Computed values

calcium lead bromide Ca₂PbBr₆ (C2/m); HSE06 hybrid DFT; theoretical VBM–CBM gap 4.3 eV
manganese palladium antimonide MnPd₅Sb (P4/mmm); r2SCAN meta-GGA; mean atoms-in-molecules (AIM) basin volume for Mn 11.2 Å³; mean atoms-in-molecules (AIM) basin volume for Pd 17.4 Å³; mean atoms-in-molecules (AIM) basin volume for Sb 18.2 Å³
copper cadmium oxide Cu₂CdO₄ (I4₁/a); r2SCAN meta-GGA; electric field gradient (EFG) Vzz at copper nuclei -10.2 ×10²¹ V/m²; copper electric field gradient (EFG) asymmetry parameter 0.25; absolute value of eQV_zz/h at the copper nucleus 54.1 MHz; highest-frequency Cu NQR line 27.4 MHz; electric field gradient (EFG) Vzz at cadmium nuclei -0.157 ×10²¹ V/m²; cadmium electric field gradient (EFG) asymmetry parameter 0.00
Au3NbTe2Se2 (Cmm2); r²SCAN+rVV10; conduction-band effective mass 0.62 m_0
Hf2Au2Zn15 (R-3m); r2SCAN meta-GGA; color coordinate L* 78; CIELAB red-green coordinate a* 2; CIELAB b* -1; chroma C* 2
Na2SrMg(PO4)2 (P21/c); HSE06 hybrid DFT; theoretical minimum direct band gap 7.11 eV; theoretical E_gap with SO coupling 7.11 eV
C₉H₈O (P2₁/c); r²SCAN + spin-orbit coupling; spin splitting ΔEVB 0.00 meV; α (VB spin splitting) 0.00 eV Å; SOC-induced conduction-band spin splitting 0.00 meV; conduction-band spin-splitting coefficient α 0.00 eV Å
Fe-Rh-Ir compound Fe₂RhIr (P4/mmm); r2SCAN meta-GGA; product of resistivity and electron mean free path along the least favourable axis 45.7 ×10⁻¹⁶ Ω m²
C8H12ClN3O3S (P21); r²SCAN+rVV10; 2p orbital population per N atom (occupied states) 3.4; occupied N 2p band centre relative to the VBM -6.01 eV; 3p orbital population per S atom (occupied states) 4.0; occupied S 3p band centre relative to the VBM -2.13 eV; 3p orbital population per Cl atom (occupied states) 5.7; occupied Cl 3p band centre relative to the VBM -0.97 eV
C₈H₄CuN₂O₄ (Pnma); r²SCAN+rVV10; n-type DOS effective mass 17 m_0; effective density of states in the conduction band at room temperature 1.7e+21 per cm³; splitting between the lowest CB and the next like-spin CB 0.00 eV; hole mass 6.4 m_0; in-plane hole mass 4.4 m_0; density-of-states mass md* for holes 10 m_0
Li2TlI2Br (P-4m2); r²SCAN+rVV10; n-type DOS effective mass 0.50 m_0; effective density of states in the conduction band at room temperature 8.9e+18 per cm³; energy distance from the lowest conduction band to the next 0.21 eV; hole mass 1.2 m_0; density-of-states mass md* for holes 5.6 m_0; Nv at room temperature 3.3e+20 per cm³
CeNbGe3 (P63/mmc); r2SCAN meta-GGA; electric field gradient (EFG) Vzz at niobium nuclei -5.67 ×10²¹ V/m²; niobium electric field gradient (EFG) asymmetry parameter 0.00; absolute value of eQV_zz/h at the niobium nucleus 43.9 MHz; highest-frequency Nb NQR line 7.31 MHz; electric field gradient (EFG) Vzz at germanium nuclei 4.04 ×10²¹ V/m²; germanium electric field gradient (EFG) asymmetry parameter 0.25